Mo3S4Te2 [P3m1], -3% biaxial strain in the (0001) plane, other dimensions held; rev-vdW-DF2; ΔE vs. the undeformed cell 29.11 meV/atom; mean biaxial stress (tension positive) -7.341 GPa
rhombohedral Nb2Hf2Ge3 [R-3m]; r2SCAN; mean density of states in a window of roughly ±0.2 eV centred on E_F 0.326 states/eV per atom
monoclinic Cd6S2Se3Te [Pm], +1.6% uniaxial strain parallel to [001]; GLLB-SC; m_e* 0.11 m_e
rhombohedral La2S2Se [R-3m]; PET-OMat-S+D3(BJ) (machine-learned potential); formation energy from the elements -2.1 eV atom⁻¹
cubic Co11Si5 [Pm-3m]; r2SCAN; mean density of states in a window of roughly ±0.4 eV centred on E_F 0.542 states/eV per atom; spin polarization around the Fermi energy -34.59 %; polycrystalline shear modulus in the Voigt-Reuss-Hill approximation 95.11 GPa; Young's modulus E in the Hill approximation 248.9 GPa; elastic stiffness constant C11 282.6 GPa; elastic stiffness constant C12 183.8 GPa
orthorhombic CoIr2Y2 [Immm]; N12; net magnetization 0.2 μ_B/atom
trigonal ordered Sc0.5In0.5N [P3m1], -2.4% uniaxial strain parallel to [0001]; r2SCAN+rVV10; reciprocal of the direction-averaged inverse hole effective mass 0.610 m_e
rhombohedral Cd3Sn2Se2Te3 [R-3m]; PBEsol; formation energy from the elements -0.3 eV atom⁻¹
MnRhCoGe [F-43m], +2% uniaxial strain along [111], other dimensions held; LDA; calculated electronic band gap 0.0 eV
GaAl3P3As [P3m1]; HSE06; Debye temperature from elastic constants 476.7 K
tetragonal Pd2Ag7 [I4/mmm]; PBEsol; formation energy from the elements 0.0 eV atom⁻¹
CdZrO3 [Pnma], at 5 GPa; HSE06; calculated electronic band gap 4.3 eV
monoclinic TiSn3SSe7 [Cm]; rVV10; formation energy from the elements -0.5 eV atom⁻¹
monoclinic ordered GeSe0.25Te0.75 [Cm]; HSE06; formation energy from the elements -0.1 eV atom⁻¹
Mg4Pd3Cu [Cmcm]; PET-MAD-S 1.6 (machine-learned potential); volume per atom 16 A^3/atom
1T-PtS2 [P-3m1], +2% (10-10) biaxial strain; rVV10; ΔE vs. the undeformed cell 4.758 meV/atom; mean biaxial stress (tension positive) 2.193 GPa
cubic ZnCo2Zr [Fm-3m]; PET-OMat-S (machine-learned potential); polycrystalline shear modulus in the Voigt-Reuss-Hill approximation 71.03 GPa; Young's modulus E in the Hill approximation 184.2 GPa; elastic stiffness constant C11 224.0 GPa; elastic stiffness constant C12 114.5 GPa; elastic stiffness constant C44 84.52 GPa; ν_H 0.297
tetragonal Cu4Ti [I4/m]; EAM (force field); softest optical mode frequency at q = 0 (negative if unstable) 137.3 cm^-1
tetragonal Fe2Ni5Mn [I4/mmm], -1% (001) biaxial strain; MACE-MPA-0 (machine-learned potential); ΔE vs. the undeformed cell 1.982 meV/atom; mean biaxial stress (tension positive) -2.843 GPa
trigonal LiGeBiTe3 [P3m1]; LDA; softest optical mode frequency at q = 0 (negative if unstable) 55.91 cm^-1
orthorhombic AlCu2Rh2Ti3 [Pmm2], +1.6% (001) biaxial strain; PBEsol; volume per atom 14 A^3/atom
orthorhombic NiRbCsI5 [Imm2]; HSE06; volume per atom 46 A^3/atom
Ce3ZnN [P4/mmm]; SevenNet-0 (machine-learned potential) (remark: doubtful: it relaxed to a cell whose proportions differ from the given one's by over 8%); formation energy from the elements -0.7 eV atom⁻¹
tetragonal ordered Hg0.25Zn0.75Se [I-42m]; PBEsol; Debye temperature from elastic constants 228.7 K